Simulation summary

Compound	Symmetry	Functional	Heat of formation [eV per atom]
Nb3C2N	P-3m1	r²SCAN	-0.80
CoTa2O6	P42/mnm	r²SCAN+U	-2.81
thallium hexafluorosilicate (Tl2SiF6)	No. 164	r²SCAN+rVV10	-2.90
ordered MgSe0.75S0.25	No. 166	r²SCAN+rVV10	-1.52
In3S4	No. 164	r²SCAN	-0.64
ThPtAu	No. 187	r²SCAN+rVV10	-0.90
Pb2V3O9	No. 164	r²SCAN	-2.11
FeGaAl2O6	No. 146	r²SCAN+U	-2.64
ReOs2Al3Ge2	P4/mmm	r²SCAN	-0.35
Be2GeSiN4	No. 82	HSE06	-0.99
Ni5O8	No. 12	r²SCAN+U	-0.88
A-site ordered spinel LiGaCr4O8	-	r²SCAN+U	-2.38
Cu2GeO3	No. 36	r²SCAN+U	-1.14
K4CaP14	P1	r²SCAN	-0.47
NiCu7	No. 225	r²SCAN	0.01
DyCu2Ga3	No. 191	r²SCAN	-0.43
Si2CS2	No. 119	r²SCAN+D4	-0.48
TlPb2	No. 164	r²SCAN	-0.01
ordered WSe0.5S1.5	No. 194	r²SCAN+D4	-0.84
KCaHS	R3m	PBEsol	-1.09
Cs2GeTe3	No. 2	HSE06	-0.78
LiScTi2O6	No. 146	r²SCAN	-3.33
silver orthovanadate (Ag3VO4)	No. 121	r²SCAN	-1.20
CuMgO2	No. 67	r²SCAN+U	-1.90
LiMgCr(PO4)2	No. 8	r²SCAN+U	-2.66
TlBaPbBiAsF5	No. 31	rev-vdW-DF2	-2.28
BiAuO2	No. 19	r²SCAN	-0.80
KBa2CaHf3TaO12	No. 1	r²SCAN	-3.45
NaSiP3	No. 113	HSE06	-0.27
rock salt radium selenide	No. 225	r²SCAN	-2.25
Ba4Ru2O9	No. 194	r²SCAN	-2.27
Ba3Bi2	No. 62	r²SCAN+rVV10	-1.16